DFT results

| Crystal | Symmetry | Case | Theory | Remark | Result |
|---|---|---|---|---|---|
| CuAu-I ordered InGaAs2 | P-4m2 | Si on In's site next to interstitial H, an ordered alloy, in its lowest form at each charge | HSE | the pair may not be bound; not checked against measurements | lowest principal value of the elastic dipole (positive if it expands the crystal) (charge +2, Fermi level at the valence band top) -3.9 eV; middle principal value of the elastic dipole (positive if it expands the crystal) (charge +2, Fermi level at the valence band top) 1.7 eV; highest principal value of the elastic dipole (positive if it expands the crystal) (charge +2, Fermi level at the valence band top) 6.1 eV |
| bare Cu(111) | - | reaction CHO2* → H* + CO2 at a full inhibitor layer of HCOOH (bound by HCOOH → CHO2* + ½ H2; 6.7 per nm²), 1.48 nm² cell | transition-state theory on optB88-vdW//r²SCAN+rVV10 | r2SCAN+rVV10 missed its lab check on layers' densities and losses; other bonds change too | Arrhenius activation energy of desorption of the gaseous product (250 °C) 0.37 eV; log10 of the rate constant of desorption of the gaseous product in s⁻¹ (250 °C) 11.3 |
| the aqueous equilibrium C6H5O7³⁻ ⇌ C6H4O7⁴⁻ + H⁺ | - | ligand, in any protonation state: citrate | PBE0-D3(BJ)/SMD//B3LYP-D4 with no outer waters and a literature proton hydration energy | the same calculation in ωB97M-V/SMD missed its lab check; the method's mean absolute error on like measurements is 3.8 log units | pKa at 25 °C 31.8 |
| m-hafnium(IV) oxide | - | Al-H pair (Al_Hf–H_i), charge -1, spin 1/2, about C1 symmetry, nucleus: Al with 6 O at 1.87 to 2.13 Å, part of the defect, 4.24 Å from the atom with the most spin | HSE | this charge is never the stable one | quadrupole coupling eQVzz/h of ²⁷Al 6.04 MHz; field-gradient asymmetry η 0.67; net spin on the atom (in its Voronoi cell) 0.000 electrons |
| the reaction TiF4* + H* → TiF3* + HF* on Al-terminated γ-TiAl(110) | - | - | optB88-vdW//rev-vdW-DF2 | this method puts whole depositions too far uphill | reaction energy (each species adsorbed separately) 2.71 eV |
| gaseous NiBr2 | - | name: nickel dibromide | ωB97M-V//ωB97X-D3(BJ) | not a one-electron transition, so may not be a spectrum's first strong band | change in the anion's energy on relaxing from the neutral's geometry -0.05 eV |
| monoclinic (P21/c) HfO2 with Nd on 6.25% of the cation sites and compensating vacancies on 1.56% of the O sites | - | stress-free, one quasi-random Hf30Nd2O63 cell | HSE06 on r²SCAN+rVV10 geometries | not checked against measurements | energy relative to the polar Pca21 phase -45.6 meV per formula unit |
| the aqueous cleavage of the Sn-O bond of Sn(OH)3-OSn(OH)3 (a cluster model of SnO2) by NH3 | - | 3 further explicit waters, etchant at 1 mol/L, a path on which the metal first binds the new group | ωB97M-V/SMD//B3LYP-D4 | this method missed its lab check; includes the metal's uptake of water; the metal may hold too few waters; forms with a further bridge, which can be much lower, were left out | Gibbs energy of the reactant complex relative to the separated reactants (25 °C) -95.4 kJ/mol; Gibbs energy of the first transition state relative to the separated reactants (Sn-N forms, 25 °C) -55.8 kJ/mol; Gibbs energy of the intermediate relative to the separated reactants (with the bond whole and a new group other than water on the metal, 25 °C) -124.7 kJ/mol; Gibbs energy of the second transition state relative to the separated reactants (Sn-O breaks, 25 °C) -69.1 kJ/mol; Gibbs energy of the product complex relative to the separated reactants (25 °C) -73.1 kJ/mol |
| CH3O(ads) → HCHO(ads) + H(ads) on the Mo(111) surface | - | - | rev-vdW-DF2 | this method missed its lab check | activation barrier from the adsorbed reactant 0.64 eV |
| Co substituting for Ru at the Σ5 (310)[001] symmetric tilt grain boundary in CsCl-type RuAl | - | 3.55 solute atoms per nm² | LDA + Landauer transport | the same calculation in r2SCAN missed its lab check on pure metals' clean boundaries; what a magnetic solute adds depends strongly on the functional; may not be converged | specific resistance of one spin channel alone (spin up) 4.09 fΩ m²; specific resistance of one spin channel alone (spin down) 4.03 fΩ m² |
| clean TiN(100) | - | reaction EtOH → C2H5O* + H* (by C-H scission, with the H going to the surface's N; EtOH = ethanol), 1.16 nm² surface unit cell | r²SCAN+rVV10 | not checked against measurements | reaction energy (from the separated reactants to the adsorbed products) 0.15 eV |
| hafnium(IV) silicate | No. 141 | N-H pair (N_O–H_i), charge +1, spin 1/2, about C1 symmetry, nucleus: Hf with 7 O at 2.04 to 2.30 Å, 1 N at 2.23 Å and 1 H at 2.55 Å, 2.23 Å from the atom with the most spin | DD-PBE0 on HSE06 geometries | this charge is never the stable one; the isotropic part lacks core polarization | isotropic ¹⁷⁷Hf hyperfine coupling a -15.1 MHz; axial ¹⁷⁷Hf hyperfine coupling b (A∥ = a + 2b) -0.31 MHz |
| fluorinated beta-Ga2O3(010), 11.6 F/nm² | - | ligand transfer F* + SiCl4 → Cl* + SiFCl3, which hands Cl to a top Ga atom (originally bonded to 3 F and 2 O; already with 2 Cl in place of as many F), surface unit cell of 1.37 nm² | transition-state theory on RPBE//r²SCAN+rVV10 | r2SCAN+rVV10 missed its lab check on barriers; the surface is metastable, as it has a lower form | log10 of the rate of crossing the barrier in s⁻¹ (from the gas at 1 Torr, per free site, 150 °C) -33.7; log10 of the rate of crossing the barrier in s⁻¹ (from the gas at 1 Torr, per free site, 250 °C) -27.1; log10 of the rate of crossing the barrier in s⁻¹ (from the gas at 1 Torr, per free site, 350 °C) -22.5 |
| anatase-type TiO2–HfO2 superlattice with (100) stacking | - | 1 and 1 cation planes in turn, stress-free, space group P21/m, the ideal anatase cell's axes | LDA | not checked against measurements | lattice constant a 3.869 Å; lattice constant b 3.823 Å; lattice constant c 9.981 Å; volume per formula unit 36.87 Å³; largest deviation of a cell angle from 90° 2.5 degrees |
| gas-phase reaction Hf(iBu)(NMe2)3 → Hf(NMe2)3 + iBu | - | - | a collision-limit estimate on r²SCAN-D4//PBE0-D3(BJ) | not checked against measurements | log10 of an upper bound on the high-pressure rate constant in s⁻¹ (200 °C) -11.8; log10 of an upper bound on the high-pressure rate constant in s⁻¹ (300 °C) -6.2; log10 of an upper bound on the high-pressure rate constant in s⁻¹ (400 °C) -2.2 |
| methylated amorphous SiO2 (a model of SiOCH), with 2.8 Si-CH3 and 1.4 OH per nm² | - | reaction Ru(C6H6)(chd) → Ru(C6H6)* + chd (with further changes of bonds; Ru(C6H6)(chd) = (benzene)(1,3-cyclohexadiene)ruthenium), 1.45 nm² cell, gas at 10 Pa | transition-state theory on ωB97M-V//r²SCAN+rVV10 | r2SCAN+rVV10 missed its lab check on sticking probabilities; a lower path may exist; one patch of a glass that a learned potential made; other bonds change too; the adsorbed product is no minimum; the slab may have a lower form; with estimated vibrations | log10 of the net rate per site in s⁻¹, ignoring competing reactions (150 °C) -19.6; log10 of the net rate per site in s⁻¹, ignoring competing reactions (250 °C) -16.4; log10 of the net rate per site in s⁻¹, ignoring competing reactions (350 °C) -14.1; log10 of the net rate per site in s⁻¹, ignoring competing reactions (450 °C) -12.5 |